DFT results

- Ta2O5 (010) surface [Cmmm, No. 65], 13.1 Å thick film: HSE06@PBE E_vac − E_CBM 4.1 eV [experiment: Ta2O5 (phase not stated): electron affinity 3.3 eV]
- β-Si3N4 [P63/m], (0001) surface, 4.4 Å film: PBE0@PBE computed band-gap energy 3.4 eV [experiment: bulk Si3N4 (amorphous): band gap 5.0 eV (stoichiometric)]
- InGaS2 [R3m, No. 160], 2D form, 1L: PBE+D3(BJ) (remark: doubtful) E_vac − E_CBM 4.2 eV
- Si5C [C2/m, No. 12], neutral Si vacancy (site 3 of 5), C-rich environment, 24 atoms per supercell: MACE-MPA-0 (machine-learned potential) formation enthalpy 1.9 eV